Within HSE06, the oxygen–oxygen complex (O_C–O_C) in diamond (C) (in its lowest form at each charge) is found to have an Ω_rel for q = +2 with EF at the valence-band maximum of 2.6 Å³, a charge-state +2 relaxation volume, Fermi level pinned to the conduction band edge of 4.3 Å³, a slope of defect formation energy vs. (001) biaxial tensile strain, charge state +2, Fermi level at VBM of -137 meV/%, a strain derivative of the defect formation energy for uniaxial stress along [110] (tensile strain positive), charge state +2, EF at the VBM, minimum over defect orientations of -169 meV/% and a maximum strain derivative of the defect formation energy over orientations, uniaxial tension along [110], charge state +2, Fermi level at the VBM of 33 meV/%.

Within r2SCAN, an iridium interstitial defect (Irᵢ) in monoclinic HfO₂ (in its lowest form at each charge) (remark: not checked against measurements) is found to have an Ω_rel for q = +1 with EF at the valence-band maximum of 12.5 Å³, a charge-state +1 relaxation volume, Fermi level pinned to the conduction band edge of 13.4 Å³, a slope of defect formation energy vs. (001) biaxial tensile strain, charge state +1, Fermi level at VBM of -251 meV/% and a strain coefficient of the formation energy for uniaxial stress along [100], tension positive, charge state q = +1, EF = VBM of -164 meV/%.

Within HSE06, Mo on Al's site in α-Al2O3 (R-3c) (in its lowest form at each charge) (remark: not checked against measurements) is found to have a relaxation volume of the defect with charge 0 of 9.1 Å³.

Within r2SCAN (VASP), Si replacing Al at the coherent twin interface with (111) twin plane in Al (No. 225) is found to have a V_rel (far from the fault) of -2.5 Å³.

Within r2SCAN (VASP), Al_Ag at the ISF on the (111) plane in Ag (No. 225) is found to have a V_rel (far from the fault) of -2.3 Å³.

A rhenium antisite on the aluminum site (Re_Al) in ReAl₆ (No. 63) (the 8e Al site) was studied in r2SCAN, where its defect relaxation volume (224-site supercell) equals -1.3 Å³ and its shortest defect–Al distance equals 2.62 Å.

Within r2SCAN, a molybdenum antisite on the aluminum site (Mo_Al) in MoAl₅ (No. 167) (the 12c Al site) is found to have a defect relaxation volume (192-site supercell) of 0.8 Å³, a shortest defect–Al distance of 2.63 Å and a distance of the Mo defect atom from the centre of its site of 0.08 Å.

Within r2SCAN, Mg on Al's site in B2 NiAl (Pm-3m) (remark: not checked against measurements) is found to have an Ω_rel of 3.2 Å³, a strain derivative of the formation energy under tensile biaxial strain in the (001) plane of -25 meV/% and a ∂E_form/∂ε for [100] uniaxial loading with free lateral relaxation, tensile strain positive of -8 meV/%.

An oxygen interstitial defect (Oᵢ) in w-AlN (in its lowest form at each charge) was studied in HSE06 (remark: not checked against measurements), where its relaxation volume of the defect with charge 0 equals 9.3 Å³, its strain derivative of the formation energy in charge state 0 under tensile biaxial strain in the (001) plane equals -99 meV/%, its dE_f/dε for uniaxial stress ∥ [100] (ε > 0 in tension, q = 0, min. over orientations) equals -52 meV/% and its strain sensitivity of the defect formation energy under [100] uniaxial tensile stress, signed maximum over orientations (q = 0) equals -3 meV/%.

Within DD-r2SCAN, the carbon–carbon complex (C_O–C_O) in monoclinic ZrO₂ (No. 14) (in its lowest form at each charge) (remark: not checked against measurements) is found to have a relaxation volume of the defect with charge 0 of 9.4 Å³, a strain derivative of the formation energy in charge state 0 under tensile biaxial strain in the (001) plane of -52 meV/% and a strain derivative of the defect formation energy under uniaxial tension along [100], charge state 0 of 8 meV/%.

Within DD-r2SCAN, beryllium substituting for silicon (Be_Si) in 3C-SiC (in its lowest form at each charge) (remark: not checked against measurements) is found to have an Ω_rel for q = -1 with EF at the valence-band maximum of 0.3 Å³, a charge-state -1 relaxation volume, Fermi level pinned to the conduction band edge of 0.6 Å³, a slope of defect formation energy vs. (001) biaxial tensile strain, charge state -1, Fermi level at VBM of -6 meV/%, a strain derivative of the defect formation energy for uniaxial stress along [110] (tensile strain positive), charge state -1, EF at the VBM, minimum over defect orientations of -7 meV/% and a maximum strain derivative of the defect formation energy over orientations, uniaxial tension along [110], charge state -1, Fermi level at the VBM of 1 meV/%.

Within HSE06, interstitial Cl in zinc-blende GaAs (F-43m) (in the lowest form on its migration path) (remark: a rival form or path lies close; the same calculation in r2SCAN missed its lab check) is found to have an Ω_rel for q = +1 with EF at the valence-band maximum of 26.6 Å³ and a charge-state +1 relaxation volume, Fermi level pinned to the conduction band edge of 45.4 Å³.

The vacancy–phosphorus complex (V_N–P_N) in BN (No. 216) (in the lowest form on its migration path) was studied in HSE06 (remark: not checked against measurements), where its Ω_rel for q = +1 with EF at the valence-band maximum equals 9.0 Å³ and its charge-state +1 relaxation volume, Fermi level pinned to the conduction band edge equals 9.6 Å³.

The vacancy–boron complex (V_Mg–B_Mg) in MgO (No. 225) (in its lowest form at each charge) was studied in HSEsol (remark: not checked against measurements), where its relaxation volume of the defect with charge 0 equals 0.8 Å³.

Within HSE06, an oxygen interstitial defect (Oᵢ) in diamond cubic Si (in its lowest form at each charge) is found to have a relaxation volume of the defect with charge 0 of 12.6 Å³, a strain derivative of the formation energy in charge state 0 under tensile biaxial strain in the (001) plane of -97 meV/%, a dE_f/dε for uniaxial stress ∥ [110] (ε > 0 in tension, q = 0, min. over orientations) of -99 meV/% and a strain sensitivity of the defect formation energy under [110] uniaxial tensile stress, signed maximum over orientations (q = 0) of 9 meV/%.

An argon interstitial defect (Arᵢ) in beta-Si₃N₄ (in the lowest form on its migration path) was studied in HSE06 (remark: not checked against measurements), where its relaxation volume of the defect with charge 0 equals 5.1 Å³.